Crystal	Space group	Case	Theory	Remark	Result
CdNa2SiO4	Pc	-	DFT (r2SCAN)	-	net moment 0.00 μB per atom
Pt2Ge	I4/mmm	(116) surface	DFT (r2SCAN)	-	surface energy 1.15 J/m²
MnFe3N	Pm-3m	-	DFT (r2SCAN)	-	volume 11.2 Å³ per atom
Zr3N4 (trizirconium tetranitride)	R3m	(0001)-oriented surface	DFT-PBEsol	may be polar	surface energy 0.89 J/m²
ordered WTe1.5Se0.5	P6_3/mmc	-	r2SCAN+rVV10	-	volume 24.6 Å³ per atom
ZnInBr3	Pnma	-	r2SCAN+rVV10	-	net moment 0.00 μB per atom
SnLa31O32Se8S16	Cm	-	hybrid DFT (HSE06)	-	calculated band gap 2.38 eV
NaSc6RuI12	P1	-	hybrid DFT (HSE06)	-	calculated band gap 1.03 eV
Ca4PBr5	C2/m	-	r2SCAN+rVV10	-	bulk modulus 26 GPa
Rh5Ge3	R-3m	(01-12) surface	DFT (r2SCAN)	-	work function 4.53 eV
Cu3Rh8	R-3m	-	DFT (r2SCAN)	-	energy of formation 0.03 eV per atom
double perovskite TaGaCa2O6	-	-	DFT (r2SCAN)	-	density 6.18 g/cm³; energy above competing phases -18 meV/atom; cohesive energy 6.25 eV/atom
WTiO4	Cmmm	-	r2SCAN+U	-	volume 11.1 Å³ per atom
(1 0 0)-oriented AlCdCuTe3 surface	Cm	-	r2SCAN+rVV10	may be polar	surface energy 0.50 J/m²
Al2In4MgSiP8	P2	-	r2SCAN+rVV10	-	density 3.69 g/cm³; energy above competing phases 25 meV/atom; cohesive energy 3.79 eV/atom
Zn5Nd6	Immm	-	r2SCAN+rVV10	-	volume 25.9 Å³ per atom